DFT results

clean Ge(100)-p(2×2) with buckled dimers, C atom (bonded to H and 2 C; one of 4 alike) of intact adsorbed benzene, coverage 0.78 per nm²; PBEsol ΔSCF on r2SCAN+rVV10 geometries; core-level C 1s binding energy (from the vacuum level of the adsorbate-free surface, calibrated to one measured line) 288.83 eV
α-cristobalite SiO2(101) surface with 4.9 OCH3 groups per nm², C atom (in C2H6Al; bonded to 3 H and Al; one of 2 alike) of reacted AlMe3 (split into C2H6Al (on O) and C2H6 (with CH3 from the slab, with no bond to the surface)), coverage 0.61 per nm²; HSE06 ΔSCF on r2SCAN+rVV10 geometries (remark: its lab check passed, but had no case like this; other products may be lower); core-level C 1s binding energy (from the vacuum level of the adsorbate-free surface, calibrated to one measured line) 287.64 eV
hydroxylated (001) surface of anatase TiO2 with 4.7 terminal OH groups per nm², C atom (in C8H26N4Zr; bonded to 3 H and N; one of 8 alike) of reacted Zr(NMe2)4 (turned into C8H26N4Zr (with H2 from the slab, on O)), coverage 0.78 per nm²; HSE06 ΔSCF on r2SCAN+rVV10 geometries (remark: its lab check passed, but had no case like this; the real surface's full reconstruction is left out; other products may be lower); core-level C 1s binding energy (from the vacuum level of the adsorbate-free surface, calibrated to one measured line) 291.25 eV
pristine monoclinic ZrO2(-111), C atom (bonded to 3 H and Al; one of 2 alike) of intact adsorbed AlMe2(OiPr), coverage 0.75 per nm²; PBEsol ΔSCF on r2SCAN+rVV10 geometries (remark: its lab check passed, but had no case like this); core-level C 1s binding energy (from the vacuum level of the adsorbate-free surface, calibrated to one measured line) 288.64 eV
bare Mo(110), C atom (bonded to 3 H and N; C-N 1.47 Å; one of 7 alike) of intact adsorbed Mo(NMe2)4, coverage 0.89 per nm²; r2SCAN ΔSCF on r2SCAN+rVV10 geometries (remark: its lab check passed, but had no case like this; partly dissociated, with a bond stretched by over 18%); core-level C 1s binding energy (from the Fermi level, calibrated to one measured line) 285.37 eV
adsorbate-free Pt (111) facet, C atom (in CH3In; bonded to 3 H and In) of reacted InMe3 (split into CH3In (on Pt) and 2 × CH3 (on Pt)), coverage 0.94 per nm²; RPBE ΔSCF on r2SCAN+rVV10 geometries (remark: its lab check passed, but had no case like this; other products may be lower; a charge-transfer final state, so the main line may lie higher); core-level C 1s binding energy (from the Fermi level, calibrated to one measured line) 283.73 eV
bare Ir(111), C atom (in C2H5Ga; bonded to 3 H and C) of reacted GaEt3 (split into C2H5Ga (on Ir) and 2 × C2H5 (on Ir)), coverage 0.98 per nm²; RPBE ΔSCF on r2SCAN+rVV10 geometries (remark: its lab check passed, but had no case like this; other products may be lower; a charge-transfer final state, so the main line may lie higher); core-level C 1s binding energy (from the Fermi level, calibrated to one measured line) 284.55 eV
Si3N4(10-10) (β phase, NH2: 4.5 nm⁻², NH: 4.5 nm⁻²), C atom (bonded to 3 H and In; C-In 2.21 Å; one of 2 alike) of intact adsorbed InMe3, coverage 0.76 per nm²; r2SCAN ΔSCF on r2SCAN+rVV10 geometries (remark: its lab check passed, but had no case like this); core-level C 1s binding energy (from the vacuum level of the adsorbate-free surface, calibrated to one measured line) 287.65 eV
hydroxylated (0001) surface of hexagonal La2O3 with 10.0 OH groups per nm², C atom (bonded to 3 H and C; one of 2 alike) of intact adsorbed iPrOH, coverage 0.83 per nm²; HSE06 ΔSCF on r2SCAN+rVV10 geometries (remark: its lab check passed, but had no case like this; one of several forms of this termination; the surface is metastable, as it has a lower form; a little less sure, as it converged slowly); core-level C 1s binding energy (from the vacuum level of the adsorbate-free surface, calibrated to one measured line) 289.21 eV
a-Al2O3 (7.2 OH/nm²), C atom (bonded to 3 H and O; C-O 1.47 Å; one of 2 alike) of intact adsorbed SiPh(OMe)3, coverage 0.45 per nm²; HSE06 ΔSCF on r2SCAN+rVV10 geometries (remark: its lab check passed, but had no case like this; one small patch, and a learned potential made the glass; the surface is metastable, as it has a lower form); core-level C 1s binding energy (from the vacuum level of the adsorbate-free surface, calibrated to one measured line) 292.14 eV
F-terminated m-HfO2(-111) (18.3 F nm⁻²), C atom (bonded to 2 F and C; one of 2 alike) of intact adsorbed hexafluorobutadiene, coverage 0.76 per nm²; PBEsol ΔSCF on r2SCAN+rVV10 geometries (remark: its lab check passed, but had no case like this; the surface is metastable, as it has a lower form); core-level C 1s binding energy (from the vacuum level of the adsorbate-free surface, calibrated to one measured line) 295.46 eV
AlN(10-10) with coadsorbed OH and H, one on each first-layer Al and N atom, respectively, C atom (bonded to 3 H and N; one of 8 alike) of intact adsorbed Hf(NMe2)4, coverage 1.08 per nm²; r2SCAN ΔSCF on r2SCAN+rVV10 geometries (remark: its lab check passed, but had no case like this; the surface is metastable, as it has a lower form; at best metastable, as a reacted form is lower); core-level C 1s binding energy (from the vacuum level of the adsorbate-free surface, calibrated to one measured line) 289.96 eV
Ru(0001) slab with H adatoms in threefold fcc sites at full monolayer coverage, C atom (in C16H40N4Ta, which has no bond to the surface; bonded to 2 H, N and C; one of 6 alike) of reacted Ta(NtBu)(NEt2)3 (turned into C16H40N4Ta (with H from the slab, with no bond to the surface)), coverage 0.63 per nm²; r2SCAN ΔSCF on r2SCAN+rVV10 geometries (remark: its lab check passed, but had no case like this; other products may be lower; the hole is probably overscreened in this small cell; a charge-transfer final state, so the main line may lie higher); core-level C 1s binding energy (from the Fermi level, calibrated to one measured line) 287.04 eV
bare TiN(100) surface, C atom (in C11H10Co2O5; bonded to 2 C and 2 Co) of the adsorbed product of the step CCTBA → CO* + C11H10Co2O5* (CCTBA dissociates at its Co-C bond), coverage 0.86 per nm²; r2SCAN ΔSCF on r2SCAN+rVV10 geometries (remark: its lab check passed, but had no case like this; the product may have lower forms; a charge-transfer final state, so the main line may lie higher); core-level C 1s binding energy (from the Fermi level, calibrated to one measured line) 284.41 eV
hydroxylated β-Ga2O3(010) at a terminal OH coverage of 5.8 nm⁻² and a bridging OH coverage of 5.8 nm⁻², C atom (in C5H7O2; bonded to H and 2 C) of reacted acetylacetone (enol) (split into C5H7O2 (on Ga) and H (on O)), coverage 0.73 per nm²; HSE06 ΔSCF on r2SCAN+rVV10 geometries (remark: its lab check passed, but had no case like this; other products may be lower); core-level C 1s binding energy (from the vacuum level of the adsorbate-free surface, calibrated to one measured line) 289.48 eV
hydroxylated (111)-oriented slab of bixbyite In2O3 with 3.4 bridged OH groups per nm², C atom (in C2H3O2; bonded to 2 O and C) of reacted acetic acid (split into C2H3O2 (on In) and H (on O)), coverage 0.56 per nm²; PBEsol ΔSCF on r2SCAN+rVV10 geometries (remark: other products may be lower; less sure, as electrons probably drifted into a level that the hole pulls down); core-level C 1s binding energy (from the vacuum level of the adsorbate-free surface, calibrated to one measured line) 292.87 eV
a-InGaZnO4 (6.9 OH/nm²), C atom (in C6H16HfN2; bonded to 2 H, N and C; one of 2 alike) of the adsorbed product of the step O-H* + O-Hf(NEtMe)3* → (O)2Hf(NEtMe)2* + HNEtMe (earlier: Hf(NEtMe)4 binds at O-H and loses NEtMe as HNEtMe), coverage 0.86 per nm²; r2SCAN ΔSCF on r2SCAN+rVV10 geometries (remark: its lab check passed, but had no case like this; one small patch, and a learned potential made the glass; the surface is metastable, as it has a lower form; the product may have lower forms); core-level C 1s binding energy (from the vacuum level of the adsorbate-free surface, calibrated to one measured line) 290.60 eV
clean (100) facet of the cubic polymorph of TaN (distorted structure), C atom (bonded to 2 O, and to N and 2 Ta of the surface) of intact adsorbed CO2, coverage 0.65 per nm²; r2SCAN ΔSCF on r2SCAN+rVV10 geometries (remark: its lab check passed, but had no case like this; the thin slab distorts; the surface is metastable, as it has a lower form; the slab is probably too thin, so it may be 0.4 eV off; a bond of the surface opens); core-level C 1s binding energy (from the Fermi level, calibrated to one measured line) 287.01 eV
ZnO(10-10) (wurtzite), hydroxylated, with 3.0 terminal OH/nm², 3.0 bridging OH/nm² and 3.0 H2O/nm², C atom (in C4H12NSi; bonded to 2 H, N and C; one of 2 alike) of the adsorbed product of the step O-H* + SiH2(NEt2)2 → O-SiH2(NEt2)* + HNEt2, coverage 0.75 per nm²; r2SCAN ΔSCF on r2SCAN+rVV10 geometries (remark: its lab check passed, but had no case like this; the product may have lower forms); core-level C 1s binding energy (from the vacuum level of the adsorbate-free surface, calibrated to one measured line) 290.08 eV
adsorbate-free Rh (111) facet, C atom (bonded to 3 C and Ru) of intact adsorbed Ru(EtCp)2, coverage 1.01 per nm²; PBEsol ΔSCF on r2SCAN+rVV10 geometries (remark: its lab check passed, but had no case like this; partly dissociated, with a bond stretched by over 18%; a charge-transfer final state, so the main line may lie higher); core-level C 1s binding energy (from the Fermi level, calibrated to one measured line) 284.79 eV